Simulation summary

the aqueous oxidation of the Si-Si bond of Si(OH)-Si at a corner of a ten-atom cage cut from silicon and capped with H, as on a (111) face (a cluster model of silicon) by peracetic acid with HF, 3 further explicit waters, etchant at 1 mol/L, its parts already together, multistep oxidation
functional: ωB97M-V/SMD//B3LYP-D4
remark: this method missed its lab check; the change with temperature is unreliable
Gibbs energy of activation at 80 °C taken as the largest increase from the reactants or any preceding minimum: 99.8 kJ/mol
log10 of the per-bond transition state theory rate in s⁻¹ at 80 °C with 1 M preformed etchant complex: -1.9

the aqueous oxidation of the Ge-Ge bond of Ge(GeH3)3-GeH3 (a cluster model of germanium) by H2O2 with NH3, 3 further explicit waters, etchant at 1 mol/L, its parts already together, one-step oxidation
functional: ωB97M-V/SMD//B3LYP-D4
remark: this method missed its lab check; the change with temperature is unreliable; probably too high, as this functional overestimates saddles with a long O-O bond; ωB97M-V's barriers for Ge and SiGe are far above those from measured etch rates
Gibbs energy of activation at 80 °C taken as the largest increase from the reactants or any preceding minimum: 150.9 kJ/mol
log10 of the per-bond transition state theory rate in s⁻¹ at 80 °C with 1 M preformed etchant complex: -9.4

Si-O bond breaking by acid hydrolysis (H3O⁺, aqueous) in the Si(OH)2F-OSi(OH)3 cluster model of SiO2, associative pathway, 2 additional explicit waters, etchant concentration 1 mol/L
functional: ωB97M-V/SMD//B3LYP-D4
remark: this method missed its lab check; the change with temperature is unreliable; probably too high, as the hydronium must stay beside the bond
Gibbs energy of activation at 80 °C taken as the largest increase from the reactants or any preceding minimum: 94.6 kJ/mol
log10 of the pseudo-first-order Eyring rate constant per bond in s⁻¹ at 80 °C and 1 mol/L etchant: -1.1
Gibbs energy of activation at 160 °C taken as the largest increase from the reactants or any preceding minimum: 111.4 kJ/mol
log10 of the pseudo-first-order Eyring rate constant per bond in s⁻¹ at 160 °C and 1 mol/L etchant: -0.5

aqueous-phase hydrolysis of the Sc-N linkage by water in the ScF2(H2O)-NHSc(OH)2(H2O) cluster representing ScN, hydrolysis in pure H₂O, 3 explicit waters in addition to the reactants
functional: ωB97M-V/SMD//B3LYP-D4
remark: this method missed its lab check; the change with temperature is unreliable; the metal has fewer neighbors than in many solids, so may react far more easily than its film; the metal may hold too few waters; ωB97M-V's barriers on metals are below measured ones; forms with a further bridge, which can be much lower, were left out
Gibbs energy of activation at 80 °C taken as the largest increase from the reactants or any preceding minimum: 44.8 kJ/mol
base-10 logarithm of the per-bond Eyring rate (s⁻¹) in neat water at 80 °C: 6.2
Gibbs energy of activation at 160 °C taken as the largest increase from the reactants or any preceding minimum: 44.6 kJ/mol
base-10 logarithm of the per-bond Eyring rate (s⁻¹) in neat water at 160 °C: 7.6

the aqueous cleavage of the Si-H bond of SiH2(NH2)-H (a cluster model of hydrogen-rich nitride or polysilazane) by HF, 3 further explicit waters, etchant at 1 mol/L, associative path
functional: ωB97M-V/SMD//B3LYP-D4
remark: this method missed its lab check; the change with temperature is unreliable; probably overstates the barrier, as another protonated group would leave first
Gibbs energy of activation at 80 °C taken as the largest increase from the reactants or any preceding minimum: 106.1 kJ/mol
log10 of the pseudo-first-order Eyring rate constant per bond in s⁻¹ at 80 °C and 1 mol/L etchant: -2.8

aqueous cleavage of the Ti-N bond of Ti(OOH)(OH)2-NHTi(OH)3 (a cluster model of titanium nitride in peroxide) by F⁻, 3 additional explicit H₂O, etchant at 1 mol L⁻¹, path starting with binding of the new group at the metal center
functional: ωB97M-V/SMD//B3LYP-D4
remark: this method missed its lab check; the change with temperature is unreliable; the metal has fewer neighbors than in many solids, so may react far more easily than its film; the metal may hold too few waters; ωB97M-V's barriers on metals are below measured ones; forms with a further bridge, which can be much lower, were left out
Gibbs energy of activation at 80 °C taken as the largest increase from the reactants or any preceding minimum: 28.8 kJ/mol
log10 of the pseudo-first-order Eyring rate constant per bond in s⁻¹ at 80 °C and 1 mol/L etchant: 8.6

aqueous NH3-assisted hydrolysis of the Si-O bond of Si(OH)2-O in the ring Si(OH)2O(SiH2O)4 (a cluster model of SiO2), associative pathway, 3 additional explicit waters, etchant concentration 1 mol/L
functional: ωB97M-V/SMD//B3LYP-D4
remark: this method missed its lab check; the change with temperature is unreliable
Gibbs energy of activation at 80 °C taken as the largest increase from the reactants or any preceding minimum: 67.8 kJ/mol
log10 of the pseudo-first-order Eyring rate constant per bond in s⁻¹ at 80 °C and 1 mol/L etchant: 2.8

the aqueous cleavage of the Zr-O bond of ZrF3-OZr(OH)3 (a cluster model of ZrO2) by HF, 3 further explicit waters, etchant at 1 mol/L, a path on which the metal first binds the new group
functional: ωB97M-V/SMD//B3LYP-D4
remark: this method missed its lab check; the change with temperature is unreliable; the metal has fewer neighbors than in many solids, so may react far more easily than its film; the metal may hold too few waters; ωB97M-V's barriers on metals are below measured ones; forms with a further bridge, which can be much lower, were left out
Gibbs energy of activation at 80 °C taken as the largest increase from the reactants or any preceding minimum: 69.1 kJ/mol
log10 of the pseudo-first-order Eyring rate constant per bond in s⁻¹ at 80 °C and 1 mol/L etchant: 2.6

the aqueous cleavage of the Ti-N bond of TiF3-NH2 (a cluster model of the oxidised surface of a nitride of Ti) by HCl, 3 further explicit waters, etchant at 1 mol/L, its parts already together, a path on which the metal first binds the new group
functional: ωB97M-V/SMD//B3LYP-D4
remark: this method missed its lab check; the change with temperature is unreliable; the metal has fewer neighbors than in many solids, so may react far more easily than its film; the metal may hold too few waters; ωB97M-V's barriers on metals are below measured ones
Gibbs energy of activation at 80 °C taken as the largest increase from the reactants or any preceding minimum: 64.5 kJ/mol
log10 of the per-bond transition state theory rate in s⁻¹ at 80 °C with 1 M preformed etchant complex: 3.3

Si–Si bond breaking by HF attack on Si(SiH3)(OH)2-SiH3 in water (cluster model for Si), with 1 more explicit water and 1 M etchant, adduct-forming associative path
functional: ωB97M-V/SMD//B3LYP-D4
remark: this method missed its lab check; the change with temperature is unreliable
Gibbs energy of activation at 80 °C taken as the largest increase from the reactants or any preceding minimum: 96.6 kJ/mol
log10 of the pseudo-first-order Eyring rate constant per bond in s⁻¹ at 80 °C and 1 mol/L etchant: -1.4

Si-N bond-breaking reaction in wet etching of silicon nitride (modeled as a Si(NHSiH3)2(NH2)-NHSiH3 cluster) by aqueous OH⁻ with N(CH3)4⁺, 3 additional explicit water molecules, 1 M preassociated etchant, associative pathway
functional: ωB97M-V/SMD//B3LYP-D4
remark: this method missed its lab check; the change with temperature is unreliable; ωB97M-V's Si-N barriers are far below those from measured etch rates
Gibbs energy of activation at 80 °C taken as the largest increase from the reactants or any preceding minimum: 56.6 kJ/mol
log10 of the per-bond transition state theory rate in s⁻¹ at 80 °C with 1 M preformed etchant complex: 4.5

the aqueous cleavage of the Si-Ge bond of Si(OH)F2-GeH3 (a cluster model of SiGe) by HF, 3 further explicit waters, etchant at 1 mol/L, associative path
functional: ωB97M-V/SMD//B3LYP-D4
remark: this method missed its lab check; the change with temperature is unreliable; ωB97M-V's barriers for Ge and SiGe are far above those from measured etch rates
Gibbs energy of activation at 80 °C taken as the largest increase from the reactants or any preceding minimum: 81.7 kJ/mol
log10 of the pseudo-first-order Eyring rate constant per bond in s⁻¹ at 80 °C and 1 mol/L etchant: 0.8

neutral hydrolysis in water of the Si–C linkage in SiF3–CH2NH2 (cluster model of a low-k film as made or after plasma exposure), model with 3 extra explicit waters, reacting associatively in pure water
functional: ωB97M-V/SMD//B3LYP-D4
remark: this method missed its lab check; the change with temperature is unreliable
Gibbs energy of activation at 80 °C taken as the largest increase from the reactants or any preceding minimum: 135.2 kJ/mol
base-10 logarithm of the per-bond Eyring rate (s⁻¹) in neat water at 80 °C: -7.1
Gibbs energy of activation at 160 °C taken as the largest increase from the reactants or any preceding minimum: 136.8 kJ/mol
base-10 logarithm of the per-bond Eyring rate (s⁻¹) in neat water at 160 °C: -3.5

Si-N bond breaking by H2O (aqueous, Si3N4 cluster model Si(NH2)3-NH2), model with 6 extra explicit waters, reacting associatively in pure water
functional: ωB97M-V/SMD//B3LYP-D4
remark: this method missed its lab check; the change with temperature is unreliable; ωB97M-V's Si-N barriers are far below those from measured etch rates
Gibbs energy of activation at 80 °C taken as the largest increase from the reactants or any preceding minimum: 80.2 kJ/mol
base-10 logarithm of the per-bond Eyring rate (s⁻¹) in neat water at 80 °C: 1.0
Gibbs energy of activation at 160 °C taken as the largest increase from the reactants or any preceding minimum: 94.0 kJ/mol
base-10 logarithm of the per-bond Eyring rate (s⁻¹) in neat water at 160 °C: 1.6

Si-Ge bond oxidation by H2O2 + F⁻ (aqueous, SiGe cluster model SiH(OH)2-GeH3), microsolvated by 3 additional waters, 1 M etchant with its components preassociated, oxidation via a stepwise route
functional: ωB97M-V/SMD//B3LYP-D4
remark: this method missed its lab check; the change with temperature is unreliable; ωB97M-V's barriers for Ge and SiGe are far above those from measured etch rates
Gibbs energy of activation at 80 °C taken as the largest increase from the reactants or any preceding minimum: 52.6 kJ/mol
log10 of the per-bond transition state theory rate in s⁻¹ at 80 °C with 1 M preformed etchant complex: 5.1

the aqueous oxidation of the Ge-Si bond of Ge(OH)3-SiH3 (a cluster model of SiGe) by peracetic acid with HF, 3 further explicit waters, etchant at 1 mol/L, its parts already together, multistep oxidation
functional: ωB97M-V/SMD//B3LYP-D4
remark: this method missed its lab check; the change with temperature is unreliable; ωB97M-V's barriers for Ge and SiGe are far above those from measured etch rates
largest free energy barrier at 80 °C measured from the reactants or any preceding on- or off-pathway minimum: 76.0 kJ/mol
log10 of the per-bond transition state theory rate in s⁻¹ at 80 °C with 1 M preformed etchant complex: 1.6

oxidation by aqueous peracetic acid (PAA) of the Si-H bond in silicon modeled as a SiH(SiH3)(OH)-H cluster, 3 more waters included explicitly, 1 mol dm⁻³ etchant, oxidation proceeds stepwise
functional: ωB97M-V/SMD//B3LYP-D4
remark: this method missed its lab check; the change with temperature is unreliable
Gibbs energy of activation at 80 °C taken as the largest increase from the reactants or any preceding minimum: 108.1 kJ/mol
log10 of the pseudo-first-order Eyring rate constant per bond in s⁻¹ at 80 °C and 1 mol/L etchant: -3.1